rev-vdW-DF2 run on α-cristobalite SiO2(101) slab bearing 4.9 single silanols (≡Si-OH) per square nanometer of surface, band of the O-H stretch of OH bonded to Hf (the 2nd highest in wavenumber of 3 such; one mode per cell) at the reacting site before the step Hf-O-H* + SiH(NMe2)3 → Hf-O-SiH(NMe2)2* + HNMe2 (earlier: HfCl4 binds at O-H and loses Cl as HCl, then H2O replaces the grafted group's Cl with OH, releasing HCl (three times)), 1.6 nm² supercell finished: average bond length for the stretching mode = 0.969 Å